DFT results

According to HSE06, molybdenum at an interstitial site (Mo_i) in GaN (N↑ − N↓ equivalent to 3 μB at q = +3 and 2 μB at q = +2) (remark: such barriers missed their lab check, and real ones can be far lower) has an activation barrier for capture of an electron at charge +3, Marcus model of 0.32 eV, a classical barrier for hole capture at charge state +2 (configuration-coordinate diagram) of 0.28 eV and an activation barrier for capture of a hole at charge +2, Marcus model of 0.25 eV. According to r2SCAN, nitrogen at an interstitial site (N_i) in Si (net spin moment: 1 μB for charge 0, 0 μB for charge -1, metastable defect configuration for charge 0) (remark: other motions may carry the capture; such barriers missed their lab check, and real ones can be far lower) has an activation barrier for capture of an electron at charge 0, Marcus model of 0.67 eV.